According to SevenNet-l3i5 (machine-learned potential), PbCoC2O6 (R-3m) (remark: without LO-TO splitting) has a top zone-centre optical mode of 1353 cm^-1.
At the r²SCAN level, Ag2ScAlSTe3 (P1) shows an effective mass of electrons of 0.77 m_0.